Simulation summary

OFR2 run on Hf₃C₂ (space group P3̄m1) finished: formation energy = -0.9 eV atom⁻¹
rev-vdW-DF2 run on Ti₂HfS₄Se₂ (space group Cm) finished: formation energy = -1.4 eV atom⁻¹
PBEsol run on chalcopyrite AgGaSe₂, [110], [001] shear strain component = +2.25% (remark: doubtful: the gap is so narrow that the bands may be inverted) finished: electron band mass = 0.04 m_e
r2SCAN run on CdZr₃O (space group Cmcm) finished: volume per atom = 18 A^3/atom
v2-sregTM run on FeNi₅As (space group P4/mmm) finished: mean density of states in a window of roughly ±0.2 eV centred on EF = 0.436 states/eV per atom, spin polarization near the Fermi level = -14.96 %, largest atomic spin magnetic moment = 3.116 Bohr magnetons
r2SCAN+D3(BJ) run on C₅H₈NO₃PS (space group P2₁/c), at a pressure of 4.5 GPa finished: longest O bond length in the first coordination shell = 1.587 Å, relative volume variation = -14.19 %
PBEsol run on Ti₃Co₂Cu (space group P4/mmm), [001], [100] shear strain component = +2.25% finished: mean density of states in a window of roughly ±0.2 eV centred on EF = 1.176 states/eV per atom, E_strained − E_unstrained = 1.240 meV/atom, shearing stress = 1.336 GPa
r2SCAN+rVV10 run on TiCo₄Pt (space group F4̄3m), biaxially strained by -0.5% in the (111) plane (remark: doubtful) finished: net spin moment = 1.1 μB/atom
SevenNet-l3i5 (machine-learned potential) run on Ta5Mn (space group Cmmm), -4.5% biaxial strain in the (001) plane, other dimensions held finished: E_strained − E_unstrained = 103.0 meV/atom, mean in-plane stress (negative in compression) = -23.18 GPa
r2SCAN run on Y₃Pd₃Al₂Cd (space group Amm2) finished: volume per atom = 20 A^3/atom
PBEsol run on ScTi₂Fe₃ (space group P4/mmm) finished: volume per atom = 13 A^3/atom
HSE06 run on Fe₂PtNiN (space group P4/mmm), at a pressure of 10 GPa (remark: doubtful: the cells may be in different spin or electronic states, so their differences needn't come from the stated change) finished: net spin moment = 1.3 μB/atom